| Formula | Space group | Case | Functional | Formation energy [eV] |
|---|---|---|---|---|
| ordered Ta1.5Nb0.5CN | P3m1, trigonal | neutral C-on-N antisite defect (next to 4 Ta), 32-atom simulation cell, with respect to the elemental phases | PBEsol | 1.85 |
| Rh2NiInB (rhodium nickel indium boride) | P4/mmm, tetragonal | neutral In-on-Rh antisite defect, 30-atom simulation cell, with respect to the elemental phases | PET-OMAD-S (machine-learned potential) | 2.37 |
| Th2NAsO | P3m1, trigonal | neutral Th vacancy (next to 1 N and 3 O), 30-atom simulation cell, with respect to the elemental phases | SevenNet-l3i5 (machine-learned potential) | 6.29 |
| intermetallic YRuZn4 | F-43m, cubic | neutral Y vacancy, 24-atom simulation cell, with respect to the elemental phases | MACE-MPA-0 (machine-learned potential) | 3.34 |